DFT results

GW (G₀W₀@PBE) gives lithium bromide (LiBr) (P6$_{3}$mc) (in the LiCl lattice) a calculated minimum vertical band gap of 7.988 eV. Experimentally, unstrained LiBr (Fm-3m) has a band gap of 7.9 eV.
r²SCAN+rVV10 predicts that NbMoS$_{3}$Se (P3m1) (uniaxial strain ∥ [1$\bar{1}$00]: +1%) has a calculated band gap of 0.0 eV.